First-principles data

At the PBEsol on r²SCAN+rVV10 geometries level, (0001)-oriented wurtzite Al0.67Sc0.33N between short-circuited titanium-terminated TiN(111) electrodes (8 cation planes thick, ordered alloy with zigzag chains of the rarer cation, rock-salt TiN strained to fit the film, single domain, with Al in place of the metal of the electrode's first plane at its top interface, at the top electrode) (remark: the same calculation in r2SCAN+rVV10 missed its lab check; the electrode is strained by up to 5.6%; an interface reacted; includes any change in the interface's bonding) shows an electron barrier change ΔΦ_n upon polarization switching (away from the electrode minus toward it) of -0.96 eV.
At the G0W0@ωB97X-D3(BJ)//ωB97X-D3(BJ) level, gaseous SiMe3(OEt) (name: ethoxytrimethylsilane) shows a binding energy of occupied level 7 counted down from the HOMO, degenerate levels counted once of 14.1 eV, a binding energy of occupied level 8 counted down from the HOMO, degenerate levels counted once of 14.2 eV, a binding energy of occupied level 9 counted down from the HOMO, degenerate levels counted once of 14.4 eV, a binding energy of occupied level 10 counted down from the HOMO, degenerate levels counted once of 14.7 eV, a binding energy of occupied level 11 counted down from the HOMO, degenerate levels counted once of 14.9 eV and a binding energy of occupied level 12 counted down from the HOMO, degenerate levels counted once of 16.2 eV.
At the PBEsol level, B diffusion along the Σ11 (113)[1-10] symmetric tilt grain boundary in fcc Ir (remark: the same calculation in r2SCAN missed its lab check) shows a segregation energy from the Ir lattice interior, most stable bulk site as reference (negative = stable segregation) of -1.25 eV.
According to r²SCAN+rVV10 on rev-vdW-DF2 geometries, an ordered monolayer of the thiol C11H25NS (R-SH → RS* + ½ H2, R = 11-aminoundecyl) on clean nickel (111) surface (coverage 4.81 molecules nm⁻², 1 per surface cell) (remark: not checked against measurements; uncertain by about 0.2 μB) has an adsorption-induced change in the spin magnetic moment of the ferromagnetic slab of -0.6 μB per molecule.
According to LAK on r²SCAN geometries, an O atom (bonded to 1 In, 1 Ga and 2 Zn; 3.72 Å from the defect) at interstitial H (charge -1; as H on metal; nearest metals Zn at 1.6 Å, In at 2.0 Å, Zn at 2.4 Å, Zn at 2.6 Å and Zn at 3.2 Å) in amorphous In-Ga-Zn oxide (In:Ga:Zn = 5:1:6) (remark: such values missed their lab check; a learned potential made the glass; usually not the lowest form at this charge; includes a lasting rearrangement of the glass) has an oxygen-17 quadrupolar coupling C_Q of 1.56 MHz.
According to rev-vdW-DF2, adsorbed SiH3N(CH3)2 on tetragonal MoSi2(112) (Si termination, 8.1 Cl/nm² preadsorbed) (1.24 nm² of surface per periodic cell) (remark: the surface itself rearranges; the layer has a lower arrangement that the search missed; may include a further rebuilding of the surface) has a net adsorbate charge (Bader partitioning of the electron density) of 0.12 e, a ΔΦ (after minus before adsorption) of -0.41 eV and a highest harmonic vibrational frequency of the adsorbate of 3018 1/cm.
At the transition-state theory with Eckart tunneling on ωB97M-V//ωB97X-D3(BJ) level, WO2Cl2 + SiH2Cl2 → WO2(SiHCl2)Cl + HCl (silylation, gas phase) (remark: not checked against measurements) shows a high-pressure-limit log₁₀(reaction efficiency per collision) at 100 °C of -30.1, a high-pressure-limit log₁₀(reaction efficiency per collision) at 200 °C of -24.9, a high-pressure-limit log₁₀(reaction efficiency per collision) at 300 °C of -21.5 and a high-pressure-limit log₁₀(reaction efficiency per collision) at 400 °C of -19.0.
At the HSE06 at r²SCAN's lattice level, a H interstitial neighboring an Al-for-Si substitution in zircon (ZrSiO4) (charge 0, C1 symmetry, local vibrational mode: the highest of 4, mainly a stretch of O-H) (remark: rough, as the stretch pulls hard on its neighbours) shows a ν_harm of 3459 1/cm.
At the optB88-vdW on rev-vdW-DF2 geometries level, an ordered monolayer of the amine C8H19N (R-NH2 → RNH2*, R = octyl) on clean gold (111) surface (coverage 5.49 molecules nm⁻², 2 per surface cell) (remark: not checked against measurements; without the herringbone reconstruction; not every molecule is bonded to the surface) shows a grafting energy per molecule from the vapour onto the ungrafted surface (favourable when negative) of -1.49 eV.
At the BEEF-vdW + harmonic transition-state theory on rescaled rev-vdW-DF2 geometries and vibrations level, outward migration of atomic boron at the scandium-terminated (010) surface of ScSi (b > a > c, B at 1.7 atoms nm⁻², initial state the most stable site ≤ 2.15 Å deep, final state the most stable surface site) (remark: not checked against measurements; run without spin, though it may be magnetic; metastable, as a structure with a displaced host atom lies over 1 eV lower) shows a decadic logarithm of the 200 °C rate coefficient in s⁻¹ of 7.9, a decadic logarithm of the 300 °C rate coefficient in s⁻¹ of 8.8 and a decadic logarithm of the 400 °C rate coefficient in s⁻¹ of 9.4.
At the DD-r²SCAN level, a Ru-for-In substitution in ZB InP (total magnetic moment 1 μB for q = 0 and 2 μB for q = -1) (remark: from an extrapolated curve; such barriers missed their lab check, and real ones can be far lower) shows a height of the crossing point above the initial-state minimum in the configuration coordinate diagram, hole capture at q = -1 of 1.79 eV.
At the harmonic transition-state theory on RPBE//rev-vdW-DF2 level, the reaction Si3H8* → SiH3SiH2SiH2* + H* on Si-terminated CoSi2(111) precovered with 2.7 Me-amd per nm² (1.49 nm² cell, Me-amd: N,N'-dimethylacetamidinate) (remark: the layer has a lower arrangement that the search missed) shows a base-10 logarithm of the reaction probability per incident gas molecule at 300 °C, if not blocked by the layer of -23.8.